Calculated properties

## monoclinic ZrO2 (P21/c), Al on Zr's site next to Hf on Zr's site, charge 0, spin 1/2, about C1 symmetry, nucleus: O with 1 Al at 1.85 Å and 2 Zr at 2.04 to 2.16 Å, 2.68 Å from the atom with the most spin
DD-PBE0 on HSE06 geometries results
remark: a lower, rearranged state exists
¹⁷O Fermi contact term: -5.96 MHz
¹⁷O anisotropic HFCC A_aniso (A∥ = A_iso + 2A_aniso): -6.02 MHz
¹⁷O quadrupole coupling constant: -0.98 MHz
N↑ − N↓ in the atom's Voronoi cell: 0.033 electrons

## monoclinic HfO2, Zr atom occupying a Hf lattice site paired with interstitial H (Zr_Hf–H_i), charge 0, spin 1/2, about C1 symmetry, nucleus: O with 3 Hf at 2.13 to 2.21 Å and 1 Zr at 2.21 Å, 2.21 Å from the atom with the most spin
DD-PBE0 on HSE06 geometries results
remark: this charge is never the stable one
¹⁷O Fermi contact term: -0.98 MHz
¹⁷O anisotropic HFCC A_aniso (A∥ = A_iso + 2A_aniso): -2.97 MHz
¹⁷O quadrupole coupling constant: -0.88 MHz
N↑ − N↓ in the atom's Voronoi cell: 0.038 electrons

## θ-Al2O3 (C2/m), Mg atom occupying an Al lattice site paired with a Si atom occupying an Al lattice site (Mg_Al–Si_Al), charge -1, spin 1/2, on the Al site with 4 O at a mean 1.77 Å and the Al site with 6 O at a mean 1.93 Å, about C1 symmetry, nucleus: O with 1 Si at 1.71 Å and 2 Al at 1.87 to 1.90 Å, 1.71 Å from the atom with the most spin
PBEsol on HSE06 geometries results
remark: this charge is never the stable one
¹⁷O Fermi contact term: -120 MHz
¹⁷O anisotropic HFCC A_aniso (A∥ = A_iso + 2A_aniso): -8.70 MHz
¹⁷O quadrupole coupling constant: 3.49 MHz
N↑ − N↓ in the atom's Voronoi cell: 0.073 electrons

## quartz (SiO2) (P3221), C atom occupying an O lattice site paired with a S atom occupying an O lattice site (C_O–S_O), charge +1, spin 1/2, about C1 symmetry, nucleus: O with 2 Si at 1.58 to 1.63 Å, 3.98 Å from the atom with the most spin
r²SCAN on HSE06 geometries results
remark: in a test radical the isotropic part was over 25% off the all-electron value
¹⁷O Fermi contact term: -6.08 MHz
¹⁷O anisotropic HFCC A_aniso (A∥ = A_iso + 2A_aniso): -2.33 MHz